First-principles data

WC run on Fe3Pd5 (Cmmm) finished: N(E) within ~0.4 eV of EF = 0.820 states/eV per atom, spin polarisation in the vicinity of the Fermi level = -59.31 %, maximum local spin moment = 3.111 μ_B
DFT (PBEsol) run on MgZnScAs2 (P3m1) (remark: doubtful: the cell and its end members may not have kept one structure) finished: ΔH_mix relative to Mg2ScAs2 (P-3m1) and Zn2ScAs2 (P-3m1) = -5.688 meV per atom
DFT (PBEsol) run on Cu3Al4 (R-3m), (11-20)-oriented surface, 4.2 Å thick finished: calculated band gap = 0.00 eV
r²SCAN+D3(BJ) run on In2Po5 (C2/m), isolated sheet, 1-layer slab finished: cleavage energy = 0.35 J/m^2
DFT (PBEsol) run on MoP (P-6m2), F substituting for P, 25% F finished: N(E) within ~0.4 eV of EF = 0.524 states/eV per atom
DFT (PBEsol) run on Fe6Co5Pt (P-3m1), nickel on the iron site (next to 8 Co and 6 Fe), substituted fraction x = 1/18 finished: N(E) within ~0.4 eV of EF = 0.904 states/eV per atom, spin polarisation in the vicinity of the Fermi level = -64.29 %, total spin moment ms of the cell = 75.47 μ_B, maximum local spin moment = 2.806 μ_B
PET-MAD-S 1.6 (machine-learned potential) run on RbTlIn2I2Cl2 (P2/m) finished: enthalpy of formation = -1.10 eV atom⁻¹
EAM (force field) run on PtAg2Cu4 (R3m), (11-20) surface, 4.1 Å film finished: E_surf = 1.71 J/m^2